Computed values

Formula, Case, Method, Remark, Quadrupole coupling C_Q of ⁷¹Ga [MHz]
amorphous InGaZnO4 of low density (5.24 g/cm³), "Ga atom (bonded to 4 O; 3.03 Å from the defect) at an O vacancy (charge 0; the missing O was bonded to 1 Ga and 2 Zn; nearest metals Ga at 1.6 Å, Zn at 1.7 Å, Zn at 2.1 Å, Zn at 2.9 Å and Ga at 3.0 Å)", HSE06 on r2SCAN geometries, "such values missed their lab check; a learned potential made the glass; includes a lasting rearrangement of the glass; the sign means little, as η is near 1", 15.3
Ga2O3 (amorphous), "Ga atom (bonded to 4 O; to 5 O without the defect; 2.23 Å from the defect) at interstitial H (charge +1; as a hydroxyl; nearest metals Ga at 2.2 Å, Ga at 2.3 Å, Ga at 2.6 Å, Ga at 2.9 Å and Ga at 2.9 Å)", LAK on r2SCAN geometries, such values missed their lab check; a learned potential made the glass; includes a lasting rearrangement of the glass, -20.0